Computed values

crystal	functional	remark	reaction energy (each species adsorbed separately) [eV]
the reaction CHCHCHCC* + O* → CCHCHCC* + OH* on Ru(10-11)	rev-vdW-DF2	not checked against measurements	0.31